Computed values

At the r²SCAN level, V4SiSe8 (F-43m) shows a volume of 20.0 Å³/atom.

At the PBEsol level, gallium replacing rhodium in hexagonal N$_{3}$RhSr$_{3}$ (P6$_{3}$/m) (1 in 4) shows a density of states within about 0.4 eV of the Fermi level of 0.581 states/eV per atom.

At the PET-OMat-S (machine-learned potential) level, tetragonal AlNb$_{5}$Sn$_{2}$ (I4/mcm) shows a volume of 18.8 Å³/atom.

At the r²SCAN level, a neutral Pt-on-Al antisite (next to 8 Rh) in Rh3PtAl4 (P4/mmm) (32-atom cell) shows a mean outward shift of the defect site's first shell of neighbours of 0.080 Å and a largest shift of a host atom of 0.111 Å.

According to r²SCAN, the (10-10) surface of D019 Fe3Ge (P63/mmc) (13.1 Å film) has a density of states within about 0.2 eV of the Fermi level of 0.557 states/eV per atom, a spin polarisation near the Fermi level of -26.91 % and a largest spin moment on one atom of 2.740 μB.

According to HSE06, rhombohedral AlPd$_{2}$Sc$_{4}$ (R$\bar{3}$m) has a calculated band gap of 0.00 eV.

According to r²SCAN, In substituting for Ir in Hf3Ir2CuAl3 (P31m) (1 in 6) has a density of states within about 0.4 eV of the Fermi level of 0.359 states/eV per atom.

According to rVV10, a sheet of GaCl (C2/m) (3 layers) has a calculated smallest direct gap of 0.213 eV.